PBE gives a Mo2Ti(010) slab (Fmmm) (11.4 Å thick layer) a ⟨dNN⟩ of 2.693 Å, a distance between the top and bottom atomic planes of the slab of 9.172 Å and a shortest interatomic contact of 2.650 Å.
PBE gives the point defect P_{S} (next to 6 Sn) in ordered PbSnS1.5Se0.5 (R3m) (substitution level 1/12) a calculated occupied-unoccupied gap of 0.000 eV.
PBEsol predicts that the (100) surface of MoSi2-type Hf2Cu (I4/mmm) (4.7 Å film) has a workfunction of 3.67 eV.
PBE predicts that the point defect V_{Mg}[0] (6-fold site) in MgGeO3 (magnesium metagermanate) (P1) (calculated in a cell of 30 atoms) has a total spin moment ms of the cell of 2 μ_B and a highest spin moment of any atom of 0.504 μ_B.